First-principles data

compound, symmetry, system, functional, result
monoclinic ZnPb3O4, Cm, same cell size and shape as Sn3ZnO4, rev-vdW-DF2, avg. NN distance r_NN 2.207 Å; ⟨d⟩ from the Pb site to its 4 NNs 2.305 Å
hexagonal diplatinum silicide, -, "-4.5% equibiaxial strain in (0001), other strain components zero", GGA-PBEsol, avg. NN distance r_NN 2.356 Å; shortest Pt–X distance (X in the first shell) 2.297 Å; longest Pt bond length in the first coordination shell 2.788 Å